Simulation summary

Formula, System, Functional, Remark, Result
"indium gallium oxide (amorphous, 1 In per 1 Ga)", "O atom (bonded to 2 In and 1 Ga at 1.79 to 2.14 Å), quenched structure 5, no defects", DFT (r2SCAN), such values missed their lab check; a learned potential made the glass, C_Q (e²qQ/h) of ¹⁷O 5.13 MHz; asymmetry parameter of the nuclear quadrupole interaction 0.43
amorphous 1:1:4 indium-gallium-zinc oxide, "O atom (bonded to 1 In and 3 Zn at 1.96 to 2.18 Å), quenched structure 5, no defects", DFT (r2SCAN), such values missed their lab check; a learned potential made the glass, C_Q (e²qQ/h) of ¹⁷O -1.37 MHz; asymmetry parameter of the nuclear quadrupole interaction 0.88
amorphous In-Ga-Zn oxide (In:Ga:Zn = 10:1:1), "O atom (bonded to 3 In and 1 Zn at 2.03 to 2.23 Å), defect-free, quenched sample 5", HSE06 on r2SCAN geometries, "such values missed their lab check; a learned potential made the glass; the sign means little, as η is near 1", C_Q (e²qQ/h) of ¹⁷O 2.78 MHz
amorphous 1:2:1 indium-gallium-zinc oxide, "O atom (bonded to 2 Ga and 2 Zn at 1.83 to 2.36 Å), quenched structure 7, no defects", DFT (r2SCAN), "such values missed their lab check; a learned potential made the glass; the sign means little, as η is near 1", C_Q (e²qQ/h) of ¹⁷O 3.62 MHz; asymmetry parameter of the nuclear quadrupole interaction 0.91
amorphous 2:1:2 indium-gallium-zinc oxide, "O atom (bonded to 2 In, 1 Ga and 1 Zn; 3.13 Å from the defect) at an O vacancy with one H 2.2 Å away (charge -1; as H on metal; the missing O was bonded to 1 In and 3 Zn; the metals nearest to the vacant site are Zn at 1.5 Å, In at 1.9 Å, Zn at 2.4 Å, Zn at 2.5 Å and Zn at 3.7 Å)", HSE06 on r2SCAN geometries, "such values missed their lab check; a learned potential made the glass; metals trap two of the electrons, and in HSE06 such forms are almost never as stable as charge +1", C_Q (e²qQ/h) of ¹⁷O 1.63 MHz
amorphous In-Ga-Zn oxide (In:Ga:Zn = 3:2:1), "O atom (bonded to 2 In and 2 Ga at 1.90 to 2.54 Å), defect-free, quenched sample 7", DFT (r2SCAN), such values missed their lab check; a learned potential made the glass, C_Q (e²qQ/h) of ¹⁷O -2.89 MHz; asymmetry parameter of the nuclear quadrupole interaction 0.86
"gallium zinc oxide (amorphous, 1 Ga per 2 Zn)", "O atom (bonded to 1 Ga and 3 Zn; 3.61 Å from the defect) at interstitial H (charge +1; as a hydroxyl; nearest metals Zn at 2.3 Å, Zn at 2.4 Å, Ga at 2.5 Å, Zn at 2.5 Å and Zn at 2.5 Å)", LAK on r2SCAN geometries, "such values missed their lab check; a learned potential made the glass; the sign means little, as η is near 1", C_Q (e²qQ/h) of ¹⁷O -3.33 MHz
amorphous In-Ga oxide (In:Ga = 1:2), "O atom (bonded to 3 Ga; 2.76 Å from the defect) at an O vacancy (charge 0; the missing O was bonded to 2 In and 1 Ga; nearest metals Ga at 1.5 Å, In at 1.8 Å, In at 2.3 Å, Ga at 3.4 Å and Ga at 3.4 Å)", HSE06 on r2SCAN geometries, such values missed their lab check; a learned potential made the glass, C_Q (e²qQ/h) of ¹⁷O 6.45 MHz
amorphous Ga2O3, "O atom (bonded to 3 Ga; 3.68 Å from the defect) at interstitial H (charge -1; as a hydroxyl; nearest metals Ga at 2.5 Å, Ga at 2.6 Å, Ga at 2.9 Å, Ga at 3.2 Å and Ga at 3.2 Å)", DFT (r2SCAN), such values missed their lab check; a learned potential made the glass; it may ionize in a larger cell; metals trap two of the electrons, C_Q (e²qQ/h) of ¹⁷O 6.39 MHz; asymmetry parameter of the nuclear quadrupole interaction 0.04
"indium gallium oxide (amorphous, 2 In per 1 Ga)", "O atom (bonded to 2 In and 2 Ga at 1.89 to 2.28 Å), quenched structure 3, no defects", HSE06 on r2SCAN geometries, "such values missed their lab check; a learned potential made the glass; the sign means little, as η is near 1", C_Q (e²qQ/h) of ¹⁷O 2.70 MHz
amorphous 1:3:6 indium-gallium-zinc oxide, "O atom (bonded to 1 In, 1 Ga and 2 Zn at 1.86 to 2.27 Å), quenched structure 6, no defects", HSE06 on r2SCAN geometries, such values missed their lab check; a learned potential made the glass, C_Q (e²qQ/h) of ¹⁷O 1.74 MHz
"gallium zinc oxide (amorphous, 5 Ga per 1 Zn)", "O atom (of a hydroxyl; neighbours Ga at 1.91 Å (which has 4 O), Zn at 1.98 Å (4 O), Zn at 2.24 Å (5 O); H at 1.005 Å; 1.01 Å from the defect) at an O vacancy holding two H (charge +2; as one H on metal and a hydroxyl; the missing O was bonded to 3 Ga; nearest metals Ga at 1.8 Å, Ga at 1.8 Å, Ga at 2.5 Å, Ga at 3.3 Å and Ga at 3.4 Å)", DFT (r2SCAN), such values missed their lab check; a learned potential made the glass, C_Q (e²qQ/h) of ¹⁷O -3.37 MHz; asymmetry parameter of the nuclear quadrupole interaction 0.85
"indium zinc oxide (amorphous, 1 In per 3 Zn)", "O atom (bonded to 1 In and 3 Zn; to 1 In and 2 Zn without the defect; 2.41 Å from the defect) at interstitial H (charge -1; as H on metal; nearest metals Zn at 1.7 Å, In at 1.9 Å, Zn at 2.2 Å, In at 2.5 Å and Zn at 2.9 Å)", DFT (r2SCAN), such values missed their lab check; a learned potential made the glass; usually not the lowest form at this charge, C_Q (e²qQ/h) of ¹⁷O 1.89 MHz; asymmetry parameter of the nuclear quadrupole interaction 0.55
amorphous 1:4:1 indium-gallium-zinc oxide, "O atom (bonded to 1 In and 3 Ga; 3.14 Å from the defect) at an O vacancy (charge +2; the missing O was bonded to 1 In and 2 Ga; nearest metals Ga at 2.6 Å, In at 2.6 Å, Ga at 2.8 Å, Ga at 3.0 Å and Ga at 3.2 Å)", LAK on r2SCAN geometries, "such values missed their lab check; a learned potential made the glass; the sign means little, as η is near 1", C_Q (e²qQ/h) of ¹⁷O 2.71 MHz
"indium gallium oxide (amorphous, 1 In per 5 Ga)", "O atom (bonded to 2 In and 2 Ga; 2.59 Å from the defect) at interstitial H (charge -1; as H on metal; nearest metals Ga at 1.6 Å, Ga at 2.3 Å, Ga at 2.4 Å, Ga at 2.9 Å and In at 3.2 Å)", HSE06 on r2SCAN geometries, such values missed their lab check; a learned potential made the glass; usually not the lowest form at this charge, C_Q (e²qQ/h) of ¹⁷O -3.30 MHz
amorphous 2:1:3 indium-gallium-zinc oxide, "O atom (bonded to 2 In and 2 Zn; 2.95 Å from the defect) at an O vacancy with two H 3.6 and 3.9 Å away (charge +2; as one H on metal and a hydroxyl; the missing O was bonded to 1 In and 3 Zn; the metals nearest to the vacant site are Zn at 1.7 Å, Zn at 2.2 Å, Zn at 2.2 Å, In at 2.5 Å and Zn at 3.0 Å)", LAK on r2SCAN geometries, such values missed their lab check; a learned potential made the glass, C_Q (e²qQ/h) of ¹⁷O 4.81 MHz
amorphous In-Ga-Zn oxide (In:Ga:Zn = 3:1:1), "O atom (bonded to 3 In and 1 Zn at 2.04 to 2.16 Å), defect-free, quenched sample 7", DFT (r2SCAN), such values missed their lab check; a learned potential made the glass, C_Q (e²qQ/h) of ¹⁷O 2.76 MHz; asymmetry parameter of the nuclear quadrupole interaction 0.42
a-InGaZnO₄ (cooling rate 3 K/ps), "O atom (bonded to 1 In, 1 Ga and 1 Zn; 3.92 Å from the defect) at interstitial H (charge +1; as a hydroxyl; nearest metals Ga at 2.5 Å, In at 2.7 Å, Ga at 2.9 Å, In at 3.1 Å and Zn at 3.1 Å)", LAK on r2SCAN geometries, such values missed their lab check; a learned potential made the glass, C_Q (e²qQ/h) of ¹⁷O 4.69 MHz
amorphous In-Zn oxide (In:Zn = 1:5), "O atom (bonded to 1 In and 3 Zn at 2.02 to 2.30 Å), defect-free, quenched sample 3", HSE06 on r2SCAN geometries, "such values missed their lab check; a learned potential made the glass; the sign means little, as η is near 1", C_Q (e²qQ/h) of ¹⁷O -2.61 MHz
amorphous In-Ga oxide (In:Ga = 3:1), "O atom (bonded to 4 In; 2.83 Å from the defect) at interstitial H (charge -1; as a hydroxyl; nearest metals Ga at 2.3 Å, In at 2.7 Å, In at 2.8 Å, In at 2.9 Å and In at 3.1 Å)", DFT (r2SCAN), "such values missed their lab check; a learned potential made the glass; metals trap two of the electrons, and in HSE06 such forms are almost never as stable as charge +1; includes a lasting rearrangement of the glass", C_Q (e²qQ/h) of ¹⁷O 2.47 MHz; asymmetry parameter of the nuclear quadrupole interaction 0.66
amorphous In-Ga-Zn oxide (In:Ga:Zn = 1:3:2), "O atom (bonded to 2 Ga and 2 Zn at 1.86 to 2.18 Å), defect-free, quenched sample 6", HSE06 on r2SCAN geometries, such values missed their lab check; a learned potential made the glass, C_Q (e²qQ/h) of ¹⁷O -2.89 MHz
"gallium zinc oxide (amorphous, 1 Ga per 1 Zn)", "O atom (bonded to 1 Ga and 3 Zn; 3.34 Å from the defect) (the lower in coupling of 2 such) at interstitial H (charge -1; as a hydroxyl; nearest metals Zn at 2.4 Å, Ga at 2.4 Å, Zn at 2.4 Å, Zn at 2.6 Å and Ga at 3.2 Å)", LAK on r2SCAN geometries, such values missed their lab check; a learned potential made the glass; metals trap two of the electrons; includes a lasting rearrangement of the glass, C_Q (e²qQ/h) of ¹⁷O -2.86 MHz
amorphous 5:1:6 indium-gallium-zinc oxide, "O atom (bonded to 1 In and 3 Zn; 2.25 Å from the defect) at an O vacancy holding one H (charge -1; as H on metal; the missing O was bonded to 4 In; nearest metals In at 1.5 Å, In at 2.1 Å, In at 2.2 Å, In at 2.5 Å and Zn at 3.7 Å)", DFT (r2SCAN), "such values missed their lab check; a learned potential made the glass; it may ionize in a larger cell; metals trap two of the electrons, and in HSE06 such forms are almost never as stable as charge +1", C_Q (e²qQ/h) of ¹⁷O -2.13 MHz; asymmetry parameter of the nuclear quadrupole interaction 0.54
amorphous In-Ga-Zn oxide (In:Ga:Zn = 2:3:1), "O atom (bonded to 2 In and 1 Ga; 3.17 Å from the defect) at an O vacancy holding two H (charge +2; as one H on metal and a hydroxyl; the missing O was bonded to 1 In and 2 Ga; nearest metals Ga at 1.9 Å, In at 1.9 Å, Ga at 3.1 Å, Ga at 3.2 Å and Ga at 3.6 Å)", LAK on r2SCAN geometries, such values missed their lab check; a learned potential made the glass; includes a lasting rearrangement of the glass, C_Q (e²qQ/h) of ¹⁷O 5.03 MHz